Calculated properties

Compound; Case; Method; Result
bare α-Al2O3(0001); Al atom (bonded to 2 C and Cl, and to 3 O of the surface) of intact adsorbed AlMe2Cl, coverage 0.73 per nm²; r2SCAN+rVV10; "shortest Al–C bond 2.18 Å; largest bond length d(Al–C) 2.22 Å; Al-Cl bond distance 2.46 Å; min. Al-O bond length (to surface) 1.86 Å; longest adsorbate–surface Al–O bond 1.94 Å; vertical offset Δz from the highest non-H atom of the pre-adsorption surface 1.1 Å"
SiO2(101) (α-cristobalite, single SiOH: 4.9 nm⁻²); Al atom (bonded to 3 C, and to O of the surface) of intact adsorbed Al(iBu)3, adsorbate coverage of 0.61 per nm²; r2SCAN+rVV10; "shortest Al–C bond 1.98 Å; largest bond length d(Al–C) 2.01 Å; aluminum–oxygen bond distance to the surface 1.97 Å; vertical offset Δz from the highest non-H atom of the pre-adsorption surface 1.8 Å"